Within r2SCAN+rVV10, the v_Cd^{0} defect in CsLaCdS3 (Cmcm) is found to have a ΔM_tot per vacancy of 0.00 Bohr magnetons.

A neutral O vacancy in VO(BO3) (P3) was studied in DFT (r2SCAN), where its ΔM_tot per vacancy equals 2 Bohr magnetons.